Formula & Symmetry & Method & Remark & Enthalpy of mixing ΔH$_{mix}$ from the I4/m end members AuLi$_4$ and CuLi$_4$ [meV atom⁻¹] \\
\hline
CuAu3Li16 & I4/m & HSEsol+SOC & doubtful: it includes the strain energy of another functional's geometry & -0.077 \\